First-principles data

compound & system & method & remark & result \\
\hline
substrate-free Hf$_{0.5}$Zr$_{0.5}$O$_2$ film 6 cation layers thick, cut parallel to the (100) plane of the antipolar Pbca crystal & Miller indices referred to a 10.0 × 5.2 × 5.1 Å cell, alternating Hf and Zr planes, 2×1 supercell, clean surfaces & r²SCAN+rVV10 & not checked against measurements & average bond distance in metal layer 1 counting inward from the surface (mean of top and bottom) 2.061 Å; average bond distance in metal layer 2 counting inward from the surface (mean of top and bottom) 2.132 Å; average bond distance in metal layer 3 counting inward from the surface (mean of top and bottom) 2.139 Å \\
a free-standing (010) film of 2 cation layers cut from polar orthorhombic (Pca21) HfO2 & polar axis c, with 2 × (O replaced by 2 F) on each face per 26 Å² cell & r²SCAN+rVV10 & not checked against measurements; the film left that phase as it relaxed, and what it became depends on the search & average bond distance in metal layer 1 counting inward from the surface (mean of top and bottom) 2.081 Å \\
slab model of the orthorhombic Pca21 ZrO$_2$ (110) surface (free-standing, 16 cation layers) & polar axis along c, clean surfaces & r²SCAN+rVV10 & not checked against measurements & average bond distance in metal layer 1 counting inward from the surface (mean of top and bottom) 2.075 Å; average bond distance in metal layer 2 counting inward from the surface (mean of top and bottom) 2.143 Å; average bond distance in metal layer 3 counting inward from the surface (mean of top and bottom) 2.144 Å; average bond distance in metal layer 4 counting inward from the surface (mean of top and bottom) 2.148 Å; average bond distance in metal layer 5 counting inward from the surface (mean of top and bottom) 2.148 Å; average bond distance in metal layer 6 counting inward from the surface (mean of top and bottom) 2.147 Å \\